DFT results

TiGeSi<sub>2</sub>O<sub>8</sub> in C2, #5 was studied in AM05 (remark: doubtful: it includes the strain energy of another functional's geometry), where its alloy formation enthalpy from the C2221 parent compounds GeSiO<sub>4</sub> and TiSiO<sub>4</sub> equals 16.51 meV atom⁻¹.